Simulation summary

When uranyl fluoride (R-3m) is calculated with r2SCAN+rVV10, the formation energy is -3.47 eV per atom. Experiment gives UO2F2 (R-3m) a formation enthalpy of -399 kcal/mol (298 K).